Calculated properties

| Compound | Functional | Volume [Å³/atom] |
|---|---|---|
| zinc-blende BeS | HSE06 hybrid DFT | 14.3 |